Formula & Space group & Case & expt. & Functional & Remark & Result \\
\hline
ordered GaAs₀.₅Sb₀.₅ & P3m1 & - & - & PET-MAD-S 1.6 (machine-learned potential) & - & volume per atom 25.9 Å³ per atom \\
VTaO4 & I41md & - & - & DFT-PBE & - & density 7.287 g cm⁻³; average nearest-neighbor distance ⟨d_NN⟩ 1.985 angstrom; unit-cell parameter a 6.687 angstrom; c 6.031 angstrom; shortest interatomic distance involving V 1.984 angstrom \\
Mo₂ReS₃Se₃ & - & two-dimensional (2D) nanosheet, under an in-plane biaxial strain of -1.5% & - & DFT (r2SCAN) & doubtful: the average over energy may be far from the value at the Fermi level itself, and can even change the other way & density of states within about 0.2 eV of the Fermi energy 0.654 states/eV per atom \\
8H-zinc monosulfide & - & - & ZnS (phase not stated): electron mass = 0.28 m_e (at Γ) & DFT (r2SCAN) & - & electron effective mass m* 0.20 mₑ \\